Simulation summary

With LDA, we obtain for a V_Te^0 center (site 4 of 5) in Zn8SeTe7 (#8) (32-atom cell, from the pure elements) (remark: doubtful: it includes the strain energy of another functional's geometry) a formation energy of 3.39 eV.

Calculations on a neutral S vacancy (site 1 of 2) in Y8CP3S4 (R-3m) (32-atom cell, from the pure elements) with SevenNet-l3i5 (machine-learned potential) yield a formation energy of 3.87 eV.

With PBEsol, we obtain for a CrIr5(110) slab (#38) (4.6 Å film) (remark: doubtful) a net magnetic moment of 0.04 μB per atom.

With vdW-DF2, we obtain for a two-dimensional (2D) nanosheet of BiRhBr6 an electron affinity of 5.10 eV.

Calculations on ScAgF4 (P21/c) with HSE06 yield a formation energy of -3.16 eV per atom.

With PBEsol, we obtain for an AgCu6(010) slab (#71) (7.0 Å film) (remark: doubtful) a density of states within about 0.2 eV of the Fermi level of 0.317 states/eV per atom.

Calculations on a Pt_Al center (site 4 of 5) in TiAl3 (#139) (4.17% Pt) with mBEEF yield a density of states within about 0.4 eV of the Fermi level of 0.443 states/eV per atom.

Calculations on Ca2Ta2NiPd11 (I4/mmm) with MACE-MPA-0 (machine-learned potential) yield a shear modulus (Hill average) of 60.54 GPa, a Young's modulus (Hill average) of 159.5 GPa, a highest zone-centre vibration of the computed cell of 240.1 cm⁻¹, an energy of mixing from CaTaPd6 and CaTaNi6 in the P4/mmm structure of 36.91 meV/atom, a Poisson's ratio (Hill average) of 0.317 and a longitudinal speed of sound in a polycrystal of 4.624 km/s.

With r2SCAN, we obtain for Ca2Zn3GaGe4 (P-4m2) a lattice constant a of 4.345 Å and a lattice constant c of 10.38 Å.

With r2SCAN, we obtain for BaSrGeAs2 (#4) a formation energy of -1.06 eV per atom.

Calculations on a RbHS(100) slab (#63) (12.2 Å film) with BLYP (remark: doubtful: it includes the strain energy of another functional's geometry) yield a surface energy of 0.11 J/m².

With r²SCAN+rVV10, we obtain for a V_Ti^0 center (site 3 of 3) in ZrTi2N3 (#164) (48-atom cell) a density of states within about 0.4 eV of the Fermi level of 0.347 states/eV per atom.